Computed values

RuWO₄ (Cmmm, orthorhombic)
functional: DFT-r2SCAN
volume: 10.9 Å^3/atom

ordered Sc₀.₅In₀.₅N (C2/m, monoclinic)
functional: DFT-r2SCAN
volume: 12.1 Å^3/atom